[r2SCAN+rVV10 shifted to the HSE06 gap] zinc tin arsenide [P-4m2]: calculated onset above band gap = 0.05 eV, onset of direct absorption at 10 per μm = 1.83 eV, direct absorption at 589 nm = 19 per μm, efficiency of an ideal solar cell 0.5 μm thick by direct absorption = 15.0 %
[DFT-r2SCAN] RhIrP [F-43m]: shear modulus = 102 GPa, Young's modulus = 271 GPa, Poisson ratio = 0.34, density = 12.8 g/cm³, hydrostatic bulk modulus = 275 GPa, universal anisotropy index = 2.7
[r2SCAN+rVV10] C14H14CoO7 [C2/c]: magnetic moment = 0.0 μB/atom
[DFT-r2SCAN] MoIrPt [Imm2]: states at the Fermi level = 0.61 per eV per atom
[DFT-r2SCAN] La3Cu3Ga2 [Cmcm]: unscreened plasma energy of free electrons = 2.54 eV, least unscreened plasma energy over polarisations = 2.29 eV, lowest plasmon = 12.50 eV, plasmonic quality −ε1/ε2 at 633 nm = 0.27, sunlight absorbed by an opaque piece = 39 %, daylight through a 10 nm film = 27 %
[DFT-r2SCAN] TiTaCrRh [P4mm]: volume = 15 Å³/atom
[DFT-r2SCAN] Pd3Au2In4 [C2/m]: formation energy = -0.4 eV/atom
[DFT-r2SCAN] YIr4In [F-43m]: field gradient Vzz (Y) = 0.00 ×10²¹ V/m², field gradient Vzz (In) = 0.00 ×10²¹ V/m²
[DFT-r2SCAN] Ba2InAl [Amm2]: plasma frequency = 1.50 eV, rms Fermi velocity = 1.91 ×10⁵ m/s, resistivity times mean free path = 45.6 ×10⁻¹⁶ Ω m², lowest plasma frequency = 1.14 eV, highest plasma frequency = 1.84 eV, resistivity times mean free path along best axis = 31.9 ×10⁻¹⁶ Ω m²
[DFT-r2SCAN] RbNb4O6 [P4/mmm]: calculated band gap = 0.0 eV
[DFT-r2SCAN] Sc3AuGa2 [P4/mmm]: interband ε2 (3 eV) = 13, interband ε2 (5 eV) = 8.6
[DFT-r2SCAN] SbP2O6 [Cmcm]: unscreened plasma energy of free electrons = 1.80 eV, least unscreened plasma energy over polarisations = 0.11 eV, lowest plasmon = 1.68 eV, interband onset = 3.78 eV, width of clear window above plasmon = 2.09 eV, sunlight absorbed by an opaque piece = 78 %
[r2SCAN+rVV10] La4C2Se [R-3m]: mean Bader charge (La) = 1.35 e, mean Bader charge (C) = -2.03 e, mean Bader charge (Se) = -1.35 e
[DFT-HSE06] MgCoFe2Ti3(PO4)6 [P1]: sizes of the largest moments within atomic spheres (Fe) = 3.47 μB, sizes of the largest moments within atomic spheres (Co) = 2.60 μB, sizes of the largest moments within atomic spheres (Ti) = 0.68 μB
[DFT-r2SCAN] La2Ir3PtGa4 [P-4m2]: mean interband ε2 from 800 to 2500 nm = 36
[DFT-r2SCAN] Ta4GaGeC2 [P-6m2]: shear modulus = 103 GPa, Young's modulus = 266 GPa, Poisson ratio = 0.29, density = 13 g/cm³, hydrostatic bulk modulus = 214 GPa, universal anisotropy index = 1.2